Calculated properties

| Crystal | Symmetry | Theory | Mean atomic volume [Å^3/atom] |
|---|---|---|---|
| CuAu<sub>4</sub>Al<sub>3</sub> intermetallic | I4/mmm, #139 | DFT-r2SCAN | 15.6 |
| Cs2AcIO6 | R-3m | DFT-r2SCAN | 19.4 |
| V<sub>3</sub>CrMn<sub>4</sub> intermetallic | P4/mmm, #123 | DFT-r2SCAN | 13.6 |
| calcium nickel iridium antimonide (Ca<sub>2</sub>NiIrSb<sub>2</sub>) | Ibam, #72 | DFT-r2SCAN | 22.3 |
| Sn2AsS | R-3m | DFT-r2SCAN | 23.9 |
| CaNiCu4 | P-6m2 | DFT-r2SCAN | 14.3 |
| barium silver iridium bromide (BaAg<sub>2</sub>IrBr<sub>8</sub>) | P-1, #2 | r2SCAN+rVV10 | 28.3 |
| C<sub>15</sub>H<sub>15</sub>FN<sub>2</sub>O<sub>3</sub> | P-1, #2 | r2SCAN+rVV10 | 9.0 |
| CuAuTeSe3 | P21/m | DFT-r2SCAN | 24.5 |
| cesium silver copper chloride (Cs<sub>3</sub>AgCu<sub>2</sub>Cl<sub>8</sub>) | C2/m, #12 | r2SCAN+rVV10 | 29.1 |
| BaMgPdAl | R3m | DFT-r2SCAN | 27.3 |
| La<sub>2</sub>Pd<sub>4</sub>ZnGa<sub>3</sub> intermetallic | P-4m2, #115 | DFT-r2SCAN | 19.6 |
| calcium platinum oxide (CaPt<sub>3</sub>O<sub>4</sub>) | Pm-3n, #223 | DFT-r2SCAN | 12.2 |
| ZrPdZn<sub>4</sub> intermetallic | P6/mmm, #191 | DFT-r2SCAN | 15.4 |
| Pt6GaSn | I-42m | DFT-r2SCAN | 15.6 |
| YIr2PdB | P4/mmm | DFT-r2SCAN | 15.1 |
| silver rhenium oxide (AgRe<sub>2</sub>O<sub>8</sub>) | P-1, #2 | r2SCAN+rVV10 | 16.4 |
| barium bismuth selenide (Ba<sub>3</sub>Bi<sub>2</sub>Se<sub>6</sub>) | C2/m, #12 | r2SCAN+rVV10 | 32.8 |
| calcium plutonium telluride (Ca<sub>2</sub>PuTe<sub>3</sub>) | Immm, #71 | r2SCAN+rVV10 | 32.1 |
| Ca<sub>2</sub>Au<sub>2</sub>Bi intermetallic | P4/mbm, #127 | r2SCAN+rVV10 | 24.6 |
| cesium rubidium silver chloride (Cs<sub>2</sub>Rb<sub>3</sub>AgCl<sub>6</sub>) | C2/m, #12 | r2SCAN+rVV10 | 35.2 |
| NaGe<sub>3</sub>AsP<sub>2</sub> | Pmc2<sub>1</sub>, #26 | DFT-r2SCAN | 23.3 |
| YNiSi2 | R-3m | DFT-r2SCAN | 16.4 |
| strontium aluminum phosphide (SrAlP) | Pnma, #62 | DFT-r2SCAN | 24.6 |